Simulation summary

- (0001)-oriented α-Al2O3 with a hydroxylated surface, 15.3 bridge-bonded OH per nm², reaction O-SiMe3* + NH3 → O-H* + SiMe3(NH2) (inhibitor's displacement; following O-H* + SiMe3(NMe2) → O-SiMe3* + HNMe2; the grafted Si is bonded to one O of the surface), 1.37 nm² cell: r²SCAN+rVV10 Bader charge of the reacting O atom at the transition state -1.60 e, Bader charge of the reacting Si atom at the transition state 2.94 e, Bader charge of the reacting N atom at the transition state -1.39 e, Bader charge of the reacting H atom at the transition state 0.50 e
- bare Ru(0001) surface, reaction Hf(NO3)4 → HfN4O12* (with its ring open) at a full inhibitor layer of acetic acid (bound by AcOH → C2H3O2* + ½ H2; 7.6 per nm²), 1.57 nm² cell: r²SCAN+rVV10 (remark: an inhibitor lifts off the surface, over an unknown barrier; includes a rearrangement of the surface; the inhibitors move aside, over an unknown barrier) Bader charge of the reacting O atom at the transition state -0.60 e, Bader charge of the reacting N atom at the transition state 0.44 e